First-principles data

When TiWRh2 [P4/mmm] is calculated with GGA-PBEsol, the average volume per atom is 14.4 Å^3/atom.
When SiGe (010) [Imm2] (slab thickness 6.5 Å, H-passivated) is calculated with HSE06 hybrid DFT, the calculated band-gap energy is 1.46 eV. In the lab, Si0.5Ge0.5 (alloy, amorphous) shows an optical gap of 1.45 eV (film, hydrogenated a-Si,Ge:H, about 50 at.% Ge, glow discharge, Tauc plot).